DFT results

Q: What does DFT-PBEsol give for a sheet of CdI2-type FeBr2 (P-3m1) (1 layer)?
A: The density of states N(E) averaged over approximately EF ± 0.2 eV is 0.931 states/eV per atom, the electron spin polarization in an energy window around EF is -100 % and the maximum local spin moment is 3.545 μ_B.

Task: estimate the PBE+D4 result for the (11-20) surface of SrZnAlSi2 (P3m1) (8.3 Å film).
Answer: density of states N(E) averaged over approximately EF ± 0.2 eV 0.536 states/eV per atom

Q: What does vdW-DF-cx give for a sheet of La2TeI2 (R-3m) (2 layers)?
A: The density of states N(E) averaged over approximately EF ± 0.2 eV is 0.476 states/eV per atom.

Q: What does DFT-PBEsol give for a (110) film of WSi2 (about 9 Å thick, with Ta for the outermost W)?
A: The density of states N(E) averaged over approximately EF ± 0.2 eV is 0.660 states/eV per atom.

Task: estimate the DFT-r2SCAN result for a (0001)-oriented film of Cu (copper) (thickness ≈ 8 Å).
Answer: density of states N(E) averaged over approximately EF ± 0.2 eV 0.344 states/eV per atom

Q: What does DFT-r2SCAN give for orthorhombic AgCu₂Sn(001) (Cmcm) (t_film = 8.8 Å)?
A: The density of states N(E) averaged over approximately EF ± 0.2 eV is 0.280 states/eV per atom.

Task: estimate the PW91 result for hexagonal ordered Ta₀.₅Nb₀.₅C(11-20) (P-6m2) (t_film = 6.1 Å).
Answer: density of states N(E) averaged over approximately EF ± 0.2 eV 0.459 states/eV per atom

Q: What does WC give for cubic ScAg₂Al(110) (Fm-3m) (t_film = 9.2 Å)?
A: The density of states N(E) averaged over approximately EF ± 0.2 eV is 0.553 states/eV per atom.

Q: What does vdW-DF-C09 give for CrB-type niobium monoboride(001) (t_film = 9.5 Å)?
A: The density of states N(E) averaged over approximately EF ± 0.2 eV is 0.297 states/eV per atom.

Q: What does DFT (LDA) give for NiAs-type chromium monoantimonide(10-10) (t_film = 10.3 Å)?
A: The density of states N(E) averaged over approximately EF ± 0.2 eV is 0.500 states/eV per atom, the electron spin polarization in an energy window around EF is 42.36 % and the maximum local spin moment is 3.398 μ_B.

Task: estimate the DFT-PBEsol result for orthorhombic Ti₃CN₂(010) (Immm) (t_film = 6.3 Å).
Answer: density of states N(E) averaged over approximately EF ± 0.2 eV 0.305 states/eV per atom

Task: estimate the DFT (LDA) result for C14 ZrOs₂(10-10) (t_film = 9.0 Å).
Answer: density of states N(E) averaged over approximately EF ± 0.2 eV 1.161 states/eV per atom